First-principles data

1. zinc-blende InAs in F-43m, Ge on As's site, charge -1: HSE06 distance from Ge to In (the 4 nearest In) 2.58 Å, stretching force constant between Ge and In (the 4 nearest In) 6.8 eV/Å²